Computed values

gas-phase electron-impact dissociative ionization WS + e⁻ → W⁺ + S + 2e⁻ by r2SCAN-D4//ωB97X-D3(BJ) (remark: not checked against measurements; a ground state's spin is unsure) → thermochemical onset at 0 K 12.65 eV
Br-loss channel forming CH2⁻ in DEA to gaseous CH2Br by PBE0-D3(BJ)//ωB97X-D3(BJ) (remark: not checked against measurements) → thermochemical onset at 0 K 2.91 eV
the gas-phase dissociative ionization e⁻ + SiCpCl3 → SiCpCl2⁺ + Cl + 2 e⁻ by r2SCAN-D4//ωB97X-D3(BJ) (remark: not checked against measurements) → thermochemical onset at 0 K 11.08 eV
gas-phase dissociative ionization e⁻ + SiMe2(NEtMe) → SiMe2⁺ + NEtMe + 2 e⁻ by ωB97M-V//ωB97X-D3(BJ) (remark: not checked against measurements) → thermochemical onset at 0 K 10.48 eV